Task: estimate the DFT (LDA) result for the (0001) surface of Ta2Co3Au2 (R-3m) (19.9 Å film).
Answer: work function Φ 5.37 eV

Task: estimate the DFT-PBEsol result for a (010) slab of VRh₅ (approximately 11 Å thick).
Answer: work function Φ 4.83 eV

Task: estimate the DFT-PBEsol result for silicon substituting for phosphorus in a sheet of MgPSe₃ (doped with 7.14% silicon).
Answer: work function Φ 6.04 eV

Q: What does DFT (r2SCAN) give for a (001) film of AuAg4 (about 10 Å thick ({100} on the underlying cubic axes), with Pd for the outermost Ag)?
A: The work function Φ is 5.06 eV.